Simulation summary

At the TASK level, a single germanium vacancy near the boundary between SiO2 and (001) Si0.5Ge0.5 pseudomorphically strained to silicon (2.1 Å from interface 1 on the Si0.5Ge0.5 side, at a site with 2 Ge and 2 Si nearest neighbours) (remark: one site in one model; shallow levels aren't counted; the defect moves or rebonds away from this site; the carrier is trapped on other atoms nearby; its rebonding leaves an atom further out short of a bond) shows a stable charge state q at E_F = E_V (Si0.5Ge0.5) of -1 e and a charge state with the lowest formation energy for E_F at the CBM of Si0.5Ge0.5 of -2 e.